DFT results

[DFT-PBEsol] Mg3Cd5O8 (space group Pm): energy of formation = -1.74 eV per atom
[PBE0] WMoS4 (space group P-6m2): calculated smallest direct gap = 2.800 eV [experiment: Mo0.5W0.5S2 (alloy, P63/mmc): smallest direct gap 1.86 eV (300 K, A exciton transition energy, exciton binding not added)]